Calculated properties

crystal, system, theory, result
bare TiN(100), "recoil ejection of N from the surface, kick 25° from the outward normal at a random open azimuth to the N atom, which has 5 N-Ti bonds to the surface and is outermost, 0.71 nm² cell at 0 K, one trajectory after a recoil of 11.89 eV", r2SCAN molecular dynamics, upward displacement of the N atom at 5.01 fs 0.57 Å; upward displacement of the N atom at 9.64 fs 1.06 Å; upward displacement of the N atom at 14.8 fs 1.53 Å; upward displacement of the N atom at 21.84 fs 2.07 Å; upward displacement of the N atom at 30.16 fs 2.55 Å; upward displacement of the N atom at 41.08 fs 3.06 Å
pristine HfN(100), "recoil ejection of N from the surface, kick along the outward normal to the N atom, which has 5 N-Hf bonds to the surface and is outermost, 0.82 nm² cell at 0 K, one trajectory after a recoil of 9.171 eV", r2SCAN molecular dynamics, upward displacement of the N atom at 4.86 fs 0.54 Å; upward displacement of the N atom at 10.07 fs 1.07 Å; upward displacement of the N atom at 14.99 fs 1.52 Å; upward displacement of the N atom at 22.26 fs 2.04 Å; upward displacement of the N atom at 32.68 fs 2.57 Å; upward displacement of the N atom at 45.15 fs 3.00 Å
pristine AlN(10-10), "recoil ejection of N from the surface, kick 50° from the outward normal at a random open azimuth to the N atom, which has 3 N-Al bonds to the surface and is outermost, 0.93 nm² cell at 0 K, one trajectory after a recoil of 10.58 eV", r2SCAN molecular dynamics, upward displacement of the N atom at 88.5 fs 3.56 Å
rearranged form of bare β-Si3N4(0001), "recoil ejection of N from the surface, kick 25° from the outward normal at a random open azimuth to the N atom, which has 2 N-Si bonds to the surface and is outermost, 1.50 nm² cell at 0 K, one trajectory after a recoil of 9.981 eV", r2SCAN molecular dynamics, upward displacement of the N atom at 5.5 fs 0.56 Å; upward displacement of the N atom at 10.93 fs 1.02 Å; upward displacement of the N atom at 19.22 fs 1.51 Å; upward displacement of the N atom at 32.82 fs 2.04 Å; upward displacement of the N atom at 53.47 fs 2.51 Å